{"compound": "Si(001) 2×1 surface, H-terminated away from the reaction site, with one As atom in the nearest top-layer site of the same kind not bonded to the reaction site", "system": "reaction Cl* + H* → HCl(g) (recombinative desorption) at the two atoms of one dimer (Si-Cl and Si-H), no H on As, 2.36 nm² cell", "method": "r²SCAN+rVV10", "change in the reaction energy on including ZPE, with the products fully separated [eV]": -0.08}
{"compound": "Langmuir–Hinshelwood step Ti(CH3)F3* + H* → TiF3* + CH4* on the Al-terminated (110) face of γ-TiAl", "method": "RPBE//rev-vdW-DF2", "remark": "this method puts whole depositions too far uphill; may include the slab's own magnetism", "reaction energy with each species adsorbed separately [eV]": 0.10}
{"compound": "beta-Si3N4", "space_group": "P63/m", "system": "C on N's site, 2c (on the threefold axis) N site, charge -1, no free-carrier scattering, 1e20 defects/cm³", "method": "PBEsol (partly with r²SCAN force constants) + T-matrix and Boltzmann transport", "remark": "the same calculation in r2SCAN missed its lab check on dopants that give free carriers; the defect's scattering is probably a little low; the change in the bonds probably reaches beyond the atoms calculated; this method makes the pure crystal's conductivity far too high", "mode-averaged phonon-defect scattering rate at ν = 2 THz [ns⁻¹]": 0.14, "mode-averaged phonon-defect scattering rate at ν = 3 THz [ns⁻¹]": 0.90, "mode-averaged phonon-defect scattering rate at ν = 4 THz [ns⁻¹]": 2.0, "mode-averaged phonon-defect scattering rate at ν = 6 THz [ns⁻¹]": 16, "mode-averaged phonon-defect scattering rate at ν = 8 THz [ns⁻¹]": 26, "mode-averaged phonon-defect scattering rate at ν = 12 THz [ns⁻¹]": 19}
{"compound": "dehydrated a-SiO2 (strained, exposed Si sites, 1.4 free OH nm⁻²)", "system": "intact adsorbed (2,4-dimethylpentadienyl)(ethylcyclopentadienyl)ruthenium, coverage 0.69 per nm²", "method": "r²SCAN on r²SCAN+rVV10 geometries", "remark": "one small patch, and a learned potential made the glass; the surface is metastable, as it has a lower form", "vacuum level (VL) shift due to the adsorbate, referenced to the adsorbate-free surface [eV]": -1.99}
{"compound": "monoclinic hafnium dioxide", "space_group": "P2_1/c, No. 14", "system": "fluorine dopant on an oxygen site neighboring an oxygen monovacancy, on the O site with 4 Hf neighbours at a mean 2.20 Å and the O site with 3 Hf neighbours at a mean 2.08 Å, net spin 0 μB at charge +1 and 1 μB at charge 0", "method": "DD-r²SCAN", "donor level (+/0) above E_v [eV]": 5.47, "donor level (+/0) below E_c [eV]": 1.11}
{"compound": "the reaction NbBr5(g) + 13/4 SiH2Cl2(g) → NbSi2(s) + 5/4 SiBr4(g) + 13/2 HCl(g)", "method": "ωB97M-V with measured sublimation enthalpies and rev-vdW-DF2's formation energy of the solid", "remark": "this method missed its lab check", "Δ_rH(298 K) [eV]": 1.69}
{"compound": "amorphous InGaZnO_x (In/Ga/Zn molar ratio 2/2/1)", "system": "Zn atom (neighbours O at 2.02, 2.15, 2.18, 2.19 and 2.29 Å; H at 1.76 Å; nearest metal Ga at 3.05 Å; 1.76 Å from the defect) at interstitial H (charge -1; as H on metal; nearest metals Zn at 1.8 Å, In at 1.8 Å, Ga at 2.5 Å, Ga at 3.1 Å and In at 3.2 Å)", "method": "LAK on r²SCAN geometries", "remark": "such values missed their lab check; a learned potential made the glass; usually not the lowest form at this charge", "nuclear quadrupole coupling constant C_Q of ⁶⁷Zn [MHz]": -12.1, "asymmetry parameter of the nuclear quadrupole interaction": 0.55}
{"compound": "amorphous In-Ga-O with In:Ga = 1:2", "system": "Ga atom (neighbours O at 1.83, 1.89 and 1.95 Å; nearest metal Ga at 2.91 Å; 1.92 Å from the defect) with the most spin in its sphere at an O vacancy holding one H (charge 0; as H on metal; the missing O was bonded to 2 Ga; nearest metals Ga at 1.6 Å, Ga at 1.9 Å, Ga at 2.6 Å, In at 3.2 Å and Ga at 3.5 Å)", "method": "DFT-r2SCAN", "remark": "not checked against measurements; a learned potential made the glass; it may ionize in a larger cell; this method's Ga and In couplings were 30 to 70% too small in two measured radicals; the isotropic part lacks core polarization; this form is never the stable one in HSE06", "⁶⁹Ga isotropic hyperfine coupling constant [MHz]": 3747, "⁶⁹Ga hyperfine tensor principal component with the smallest absolute value [MHz]": 3663, "intermediate-magnitude principal value of the ⁶⁹Ga hyperfine tensor [MHz]": 3665, "largest-magnitude ⁶⁹Ga A-tensor principal component [MHz]": 3912}